| Crystal | Symmetry | Theory | Result | experiment |
|---|---|---|---|---|
| monoclinic CdCaB2O5 | No. 14 | r2SCANh | calculated bandgap 4.76 eV | - |
| triclinic MnO | No. 1 | r2SCAN+U | ΔEf -1.77 eV/atom | MnO (manganosite, Fm-3m): formation enthalpy -92 kcal/mol (298 K) |
| CaWO4 | P2/c | DFT-r2SCAN | modulus of rigidity 36 GPa; Young's modulus (Y) 94 GPa | CaWO4 (I41/a): Young's modulus 96 GPa; CaWO4 (tetragonal, I41/a): shear modulus 37.23 GPa (293 K, Hill average of single-crystal elastic constants) |
| hexagonal PbLuLi | No. 186 | DFT-r2SCAN | ΔEf -0.56 eV/atom | - |